AuCr2Se4 (space group Fd-3m), at 300 K
functional: r2SCAN meta-GGA
median free path (heat carriers): 77 nm
median speed (heat carriers): 1.6 km/s
median lifetime (heat carriers): 41 ps

double perovskite Ba2LuSbO6, at 300 K
functional: r2SCAN meta-GGA
median free path (heat carriers): 13 nm
median speed (heat carriers): 2.8 km/s
median lifetime (heat carriers): 5.6 ps

Ba2AgPtO6 (space group I4/m, No. 87), at 300 K
functional: r2SCAN meta-GGA
median free path (heat carriers): 11 nm
median speed (heat carriers): 2.0 km/s
median lifetime (heat carriers): 5.1 ps

pyrite-type MgTe2, at 600 K
functional: r2SCAN+rVV10
median free path (heat carriers): 14 nm
median speed (heat carriers): 1.3 km/s
median lifetime (heat carriers): 12 ps

CsAgTeS3 (space group P2_1/c, No. 14), at 300 K
functional: r2SCAN+rVV10
median free path (heat carriers): 18 nm
median speed (heat carriers): 1.5 km/s
median lifetime (heat carriers): 10 ps

orthorhombic Co2Si, at 300 K
functional: r2SCAN meta-GGA
median free path (heat carriers): 24 nm
median speed (heat carriers): 3.4 km/s
median lifetime (heat carriers): 6.2 ps

Th2N2Se (space group P-3m1, No. 164), at 600 K
functional: r2SCAN meta-GGA
median free path (heat carriers): 27 nm
median speed (heat carriers): 2.1 km/s
median lifetime (heat carriers): 13 ps

LiInP2O7 (space group P2_1, No. 4), at 600 K
functional: r2SCAN meta-GGA
median free path (heat carriers): 15 nm
median speed (heat carriers): 3.2 km/s
median lifetime (heat carriers): 4.0 ps

ZnGa2Te2Se2 (space group P1, No. 1), at 300 K
functional: r2SCAN+rVV10
median free path (heat carriers): 99 nm
median speed (heat carriers): 2.0 km/s
median lifetime (heat carriers): 46 ps

CsScGeS3 (space group P2_1/m, No. 11), at 600 K
functional: r2SCAN+rVV10
median free path (heat carriers): 4.9 nm
median speed (heat carriers): 2.0 km/s
median lifetime (heat carriers): 3.3 ps

Be3Mn4Si3O12Se (space group P-43n, No. 218), at 300 K
functional: r2SCAN+U
median free path (heat carriers): 170 nm
median speed (heat carriers): 3.2 km/s
median lifetime (heat carriers): 36 ps

CN (space group Pnnm, No. 58), at 300 K
functional: r2SCAN meta-GGA
median free path (heat carriers): 390 nm
median speed (heat carriers): 9.2 km/s
median lifetime (heat carriers): 36 ps

Sr2Re6S11 (space group R-3c, No. 167), at 600 K
functional: r2SCAN meta-GGA
median free path (heat carriers): 22 nm
median speed (heat carriers): 1.9 km/s
median lifetime (heat carriers): 10 ps

Ba3Sr2Si2N6 (space group C2/c), at 600 K
functional: r2SCAN meta-GGA
median free path (heat carriers): 6.8 nm
median speed (heat carriers): 2.0 km/s
median lifetime (heat carriers): 3.8 ps

Zr2FePtSb2 (space group I-42d), at 300 K
functional: r2SCAN meta-GGA
median free path (heat carriers): 58 nm
median speed (heat carriers): 2.5 km/s
median lifetime (heat carriers): 21 ps

MoPt2-type VPt2 (space group Immm), at 300 K
functional: r2SCAN meta-GGA
median free path (heat carriers): 18 nm
median speed (heat carriers): 1.9 km/s
median lifetime (heat carriers): 9.3 ps

Mn3Ni2 (space group P4/mmm), at 600 K
functional: r2SCAN meta-GGA
median free path (heat carriers): 7.0 nm
median speed (heat carriers): 2.6 km/s
median lifetime (heat carriers): 2.9 ps

RbCuMnTe2 (space group I-4m2, No. 119), at 300 K
functional: r2SCAN+rVV10
median free path (heat carriers): 14 nm
median speed (heat carriers): 1.5 km/s
median lifetime (heat carriers): 8.6 ps

Sr3BiAs (space group Pmmn, No. 59), at 300 K
functional: r2SCAN+rVV10
median free path (heat carriers): 3.4 nm
median speed (heat carriers): 1.3 km/s
median lifetime (heat carriers): 3.1 ps

AlTeS3 (space group P2_1/c, No. 14), at 300 K
functional: r2SCAN+rVV10
median free path (heat carriers): 7.6 nm
median speed (heat carriers): 1.7 km/s
median lifetime (heat carriers): 5.5 ps

α-VO(TeO3), at 600 K
functional: r2SCAN+U
median free path (heat carriers): 28 nm
median speed (heat carriers): 2.7 km/s
median lifetime (heat carriers): 9.3 ps

SrAg2O4 (space group I4_1/a, No. 88), at 300 K
functional: r2SCAN meta-GGA
median free path (heat carriers): 76 nm
median speed (heat carriers): 2.7 km/s
median lifetime (heat carriers): 27 ps

MnIn2SeS3 (space group P1, No. 1), at 300 K
functional: r2SCAN+rVV10
median free path (heat carriers): 91 nm
median speed (heat carriers): 2.1 km/s
median lifetime (heat carriers): 41 ps

Mn2WSe4 (space group P1, No. 1), at 600 K
functional: r2SCAN meta-GGA
median free path (heat carriers): 27 nm
median speed (heat carriers): 1.8 km/s
median lifetime (heat carriers): 13 ps